Simulation summary

DFT-r2SCAN gives ordered Sn0.25Ge0.625Si0.125 (P3m1) (+1.5% uniaxial deformation along [0001]) a lowest zone-centre optic mode frequency (negative when imaginary) of 44.70 cm^-1.

DFT-PBEsol gives ordered In0.2Ga0.2Al0.6As (Imm2) (using the InGaAl3P5 cell parameters) a lowest zone-centre optic mode frequency (negative when imaginary) of 33.63 cm^-1.

DFT-PBEsol predicts that VGeAs (I4mm) has a lowest zone-centre optic mode frequency (negative when imaginary) of 169.4 cm^-1.

DFT-HSE06 gives L21 NbRu2Al (+1% biaxial strain parallel to (001)) a lowest zone-centre optic mode frequency (negative when imaginary) of 202.3 cm^-1.

PET-OMAD-S (machine-learned potential) gives ordered Ga0.8Al0.2Sb (Imm2) a lowest zone-centre optic mode frequency (negative when imaginary) of 44.80 cm^-1.

PET-MAD-S 1.6 (machine-learned potential) predicts that Au2AgIn (P4/mmm) has a lowest zone-centre optic mode frequency (negative when imaginary) of 54.12 cm^-1.

DFT-PBEsol gives LaNaO2 (lanthanum sodium oxide) (R-3m) (using the LaCuO2 cell parameters) a lowest zone-centre optic mode frequency (negative when imaginary) of -161.4 cm^-1.

DFT-PBEsol gives AgCoPd2As2 (silver cobalt palladium arsenide) (P-4m2) a lowest zone-centre optic mode frequency (negative when imaginary) of 32.73 cm^-1.